DFT results

Task: estimate the DFT-PBEsol result for the (001) surface of rock-salt HfN [Fm-3m] (20.4 Å film).
Answer: density of states within about 0.2 eV of the Fermi energy 0.299 states/eV per atom

Q: What does DFT (r2SCAN) give for CuSnF₆ [#2]?
A: The calculated maximum bandgap in the neighbourhood of the Fermi energy is 1.394 eV and the calculated gap between the highest occupied and lowest unoccupied levels is 1.013 eV.